Calculated properties

Cd$_3$Te$_2$Se (space group Cm) was studied in r2SCAN0, where its energy of mixing from CdSe and CdTe in the R3m structure equals 13.92 meV/atom.
Cd6TeSe5 (space group Cm) was studied in r2SCAN0, where its energy of mixing from CdSe and CdTe in the R3m structure equals 9.967 meV/atom.